Simulation summary

Within r2SCAN, a nickel substitutional on copper in WPt₆Cu (#123) (1/4 substitution) is found to have an average DOS within approximately ±0.4 eV of the Fermi level of 0.650 states/eV per atom, a spin polarization around the Fermi energy of -6.57 %, a total spin magnetic moment of the cell of 2.055 μ_B and a largest on-site spin moment of 1.198 μ_B.
A neutral gold vacancy in Ba₂AuSb (#123) (32 atoms/cell) was studied in HSE12s, where its average DOS within approximately ±0.4 eV of the Fermi level equals 0.290 states/eV per atom.